DFT results

Compound & Case & Functional & Remark & Rh-F distance in the transition state (breaking bond) [Å] & Magnitude of the transition state's imaginary frequency (rigid slab) [cm-1] & Net Bader charge on the adsorbate in the transition state [e] \\
\hline
RhF$_{6}$* → RhF$_{5}$* + F* on Al/Rh-terminated RhAl(110) with 3.0 preadsorbed CH$_{3}$CH(CH$_{2}$)CH$_{3}$ per nm² & 1.01 nm² cell & rev-vdW-DF2 & further bonds break past the saddle & 2.40 & 19 & -3.16 \\